Simulation summary

Calculations on Cu on the Ta site at the (11-22) twin boundary in WC-type TaN (one solute atom per 0.84 nm²) with r2SCAN (remark: not checked against measurements; the solute relaxes over 1 Å off that site) yield an impurity segregation energy at the most favourable site with respect to a substitutional lattice site in bulk TaN (negative = exothermic) of -2.21 eV.